Calculated properties

tetragonal Sc3Ru2Al (P4/mmm); PET-OMAD-S (machine-learned potential); volume 16.9 Å³ per atom
tetragonal CaSc2Pt3 (P4/mmm); HSE06 hybrid DFT; volume 19.0 Å³ per atom